## RuBO3 [R-3c], (10-14) surface, on: cation
r2SCAN results
energy change upon H₂O adsorption on a metal or metalloid ion: -1.52 eV
energy change upon NH₃ adsorption on a metal or metalloid ion: -2.01 eV
E_ads(H₂O) − E_ads(NH₃) on a metal or metalloid ion: 0.49 eV

## NiAs₂O₆ [P3̄1m, trigonal], (101̄2) surface, on: cation
r²SCAN+U results
energy change upon H₂O adsorption on a metal or metalloid ion: -1.26 eV
energy change upon NH₃ adsorption on a metal or metalloid ion: -1.62 eV
E_ads(H₂O) − E_ads(NH₃) on a metal or metalloid ion: 0.36 eV

## MnPdTeO6 [P312], (0001) surface, on: cation
r²SCAN+U results
energy change upon H₂O adsorption on a metal or metalloid ion: -1.22 eV
energy change upon NH₃ adsorption on a metal or metalloid ion: -1.57 eV
E_ads(H₂O) − E_ads(NH₃) on a metal or metalloid ion: 0.35 eV

## β-GaAlO₃, (100) surface
r2SCAN results
energy change upon H₂O adsorption on a metal or metalloid ion: -0.71 eV
energy change upon NH₃ adsorption on a metal or metalloid ion: -0.87 eV
E_ads(H₂O) − E_ads(NH₃) on a metal or metalloid ion: 0.16 eV

## monoclinic gadolinium niobate, (010) surface
r2SCAN results
energy change upon H₂O adsorption on a metal or metalloid ion: -0.98 eV
energy change upon NH₃ adsorption on a metal or metalloid ion: -1.00 eV
E_ads(H₂O) − E_ads(NH₃) on a metal or metalloid ion: 0.02 eV

## AgGeTeO₆ [C2, monoclinic], (001) surface, on: cation
r2SCAN results
energy change upon H₂O adsorption on a metal or metalloid ion: -0.88 eV
energy change upon NH₃ adsorption on a metal or metalloid ion: -1.19 eV
E_ads(H₂O) − E_ads(NH₃) on a metal or metalloid ion: 0.31 eV

## MnTi₂O₆ [P4₂/mnm, tetragonal], (110) surface, on: cation, u: Mn 0.8
r²SCAN+U with 0.8 eV on Mn results
remark: with the H2O split
energy change upon H₂O adsorption on a metal or metalloid ion: -1.58 eV
E_ads(H₂O) − E_ads(NH₃) on a metal or metalloid ion: 0.15 eV

## ZrTi₇O₁₆ [C2/m, monoclinic], (011) surface, on: cation
r2SCAN results
energy change upon H₂O adsorption on a metal or metalloid ion: -0.93 eV
energy change upon NH₃ adsorption on a metal or metalloid ion: -1.18 eV
E_ads(H₂O) − E_ads(NH₃) on a metal or metalloid ion: 0.25 eV

## Ga₁₂O₁₇ [C2/m, monoclinic], (100) surface
r2SCAN results
energy change upon H₂O adsorption on a metal or metalloid ion: -0.70 eV
energy change upon NH₃ adsorption on a metal or metalloid ion: -0.88 eV
E_ads(H₂O) − E_ads(NH₃) on a metal or metalloid ion: 0.18 eV

## Cr₇IrTa₈O₃₂ [P1̄, triclinic], (001) surface, on: cation
r²SCAN+U results
energy change upon H₂O adsorption on a metal or metalloid ion: -1.58 eV
energy change upon NH₃ adsorption on a metal or metalloid ion: -2.45 eV
E_ads(H₂O) − E_ads(NH₃) on a metal or metalloid ion: 0.87 eV

## MgV₂O₅ [Cmcm, orthorhombic], (023) surface
r²SCAN+U results
energy change upon H₂O adsorption on a metal or metalloid ion: -1.83 eV
energy change upon NH₃ adsorption on a metal or metalloid ion: -1.94 eV
E_ads(H₂O) − E_ads(NH₃) on a metal or metalloid ion: 0.11 eV

## LiNi₁₆IrO₁₈ [Cm, monoclinic], (134) surface
r²SCAN+U results
remark: with the H2O split
energy change upon H₂O adsorption on a metal or metalloid ion: -1.30 eV
E_ads(CO) − E_ads(H₂O) on a metal or metalloid ion: -1.98 eV

## CuMn₂GaO₆ [C2/c, monoclinic], (001) surface, on: cation
r²SCAN+U results
remark: with the H2O split
energy change upon H₂O adsorption on a metal or metalloid ion: -1.35 eV
E_ads(CO) − E_ads(H₂O) on a metal or metalloid ion: -0.74 eV

## CuTcO4 [Cmcm], (112) surface
r2SCAN results
energy change upon H₂O adsorption on a metal or metalloid ion: -0.64 eV
energy change upon NH₃ adsorption on a metal or metalloid ion: -1.09 eV
E_ads(H₂O) − E_ads(NH₃) on a metal or metalloid ion: 0.45 eV

## calcite-type chromium borate, (101̄4) surface, on: cation
r2SCAN results
energy change upon H₂O adsorption on a metal or metalloid ion: -1.47 eV
energy change upon NH₃ adsorption on a metal or metalloid ion: -1.72 eV
E_ads(H₂O) − E_ads(NH₃) on a metal or metalloid ion: 0.26 eV

## AgSO4 [Pnma], (011) surface, on: cation
r2SCAN results
energy change upon H₂O adsorption on a metal or metalloid ion: -0.68 eV
energy change upon NH₃ adsorption on a metal or metalloid ion: -1.24 eV
E_ads(H₂O) − E_ads(NH₃) on a metal or metalloid ion: 0.55 eV

## V2Mo3O12 [C2/c], (100) surface, on: cation
r²SCAN+U results
energy change upon H₂O adsorption on a metal or metalloid ion: -1.15 eV
energy change upon NH₃ adsorption on a metal or metalloid ion: -1.66 eV
E_ads(H₂O) − E_ads(NH₃) on a metal or metalloid ion: 0.51 eV

## tungsten trioxide (WO₃) [P3̄c1, trigonal], (101̄0) surface, on: cation
r2SCAN results
energy change upon H₂O adsorption on a metal or metalloid ion: -1.11 eV
E_ads(H₂O) − E_ads(NH₃) on a metal or metalloid ion: 0.44 eV

## CuTaO₃ [C2/m, monoclinic], (001) surface, on: cation
r2SCAN results
energy change upon H₂O adsorption on a metal or metalloid ion: -1.30 eV
energy change upon NH₃ adsorption on a metal or metalloid ion: -1.70 eV
E_ads(H₂O) − E_ads(NH₃) on a metal or metalloid ion: 0.40 eV

## ZnPtO₃ [R3̄, rhombohedral], (0001) surface, on: cation
r2SCAN results
energy change upon H₂O adsorption on a metal or metalloid ion: -0.77 eV
energy change upon NH₃ adsorption on a metal or metalloid ion: -1.07 eV
E_ads(H₂O) − E_ads(NH₃) on a metal or metalloid ion: 0.30 eV

## Ti7TcO16 [C2/c], (011) surface, on: cation
r2SCAN results
energy change upon H₂O adsorption on a metal or metalloid ion: -1.28 eV
energy change upon NH₃ adsorption on a metal or metalloid ion: -1.75 eV
E_ads(H₂O) − E_ads(NH₃) on a metal or metalloid ion: 0.47 eV